CaMgC2N4 in P2/m by HSE06 (remark: doubtful: it includes the strain energy of another functional's geometry) -> enthalpy of mixing ΔH_mix from the R-3m end members MgCN2 and CaCN2 30.84 meV per atom